DFT results

| crystal | space group | system | functional | S vibrational energy ħω (lowest of three modes, frozen host lattice) [meV] | second-lowest of the three local vibrational mode energies of S (host atoms fixed) [meV] | highest S vibrational frequency ħω in the rigid-lattice approximation [meV] |
|---|---|---|---|---|---|---|
| ZrSi2 | Cmcm | S trapped at a vacancy of Si, the lowest of the inequivalent Si sites, S next to 8 Si and 4 Zr | DFT-r2SCAN | 23 | 24 | 29 |